crystal  system  theory  remark  result
Ru substituting for Ti at the (113) twin boundary in C54 TiSi2  substituting on the most open Ti site, one solute atom per 0.72 nm², with a the shortest axis and c the longest  r²SCAN  not checked against measurements  impurity segregation energy with respect to a substitutional lattice site in bulk TiSi$_2$ (negative if bound) -0.46 eV
Sb substituting for Si at the coincidence interface of C54 TiSi2(001) with Ta-terminated WC-type TaN(0001)  substituting for Si 1.0 Å from the interface plane, one solute atom per 1.38 nm², matched at 7:19 surface cells, rotated by 4.2°, TaN strained by -1.2% and -1.8%, with a the shortest axis and c the longest  r²SCAN  not checked against measurements; an idealized interface, with no sites tried inside the TaN; the host has moments that may be an artifact  impurity segregation energy with respect to a substitutional lattice site in bulk TiSi$_2$ (negative if bound) -0.20 eV
Ni substituting for Si at the coincidence interface of C54 TiSi2(001) with Si-terminated 3C-SiC(111)  substituting on the most compressed Si site, one solute atom per 0.59 nm², matched at 3:7 surface cells, rotated by 10.7°, SiC strained by 1.6% and 1%, with a the shortest axis and c the longest  r²SCAN  not checked against measurements; an idealized interface, with no sites tried inside the SiC  impurity segregation energy with respect to a substitutional lattice site in bulk TiSi$_2$ (negative if bound) -1.23 eV
C54 TiSi$_2$(001)/bilayer-graphene coincidence interface with Co at a substitutional Ti site  one solute atom per 0.59 nm², matched at 1:4 surface cells, rotated by 0.1°, graphene strained by -2.8% and -3.4%, with a the shortest axis and c the longest  RPBE+D4  not checked against measurements; an idealized interface, with no sites tried inside the graphene; its dispersion energy is unsure; its electronic state is unsure  E$_{seg}$ at the most stable segregation site, relative to a substitutional site in bulk TiSi$_2$ (negative if bound) -0.75 eV
Cl substituting for Ti at the coincidence interface of C54 TiSi2(001) with N-terminated TiN(111)  one solute atom per 1.38 nm², matched at 7:19 surface cells, rotated by 4.2°, TiN strained by -3.1% and -3.6%, with a the shortest axis and c the longest  RPBE  not checked against measurements; an idealized interface, with no sites tried inside the TiN; the solute relaxes over 1 Å off that site  E$_{seg}$ at the most stable segregation site, relative to a substitutional site in bulk TiSi$_2$ (negative if bound) -2.55 eV